Computed values

galena (PbS) [Fm-3m], Mg on Pb's site / r2SCAN+rVV10 / Bader charge of the Mg atom in charge state 0: 1.70 e